Simulation summary

r²SCAN+rVV10 run on F-adsorbed Rh(111) (θ = 5.4 F/nm², initially adsorbate-free surface), 0.75 nm² cell (remark: r2SCAN+rVV10's magnetism here may be an artefact; this method missed its lab check on level shifts) finished: work function = 6.31 eV, change in work function from the unmodified surface = 1.07 eV
r²SCAN with semicore states run on In-Ga-Zn oxide (amorphous, 2:3:1 metal atomic ratio), O atom (bonded to 1 In, 1 Ga and 1 Zn at 1.84 to 2.20 Å), defect-free, quenched sample 6 (remark: such values missed their lab check; a learned potential made the glass) finished: quadrupole coupling C_Q of ¹⁷O = 4.23 MHz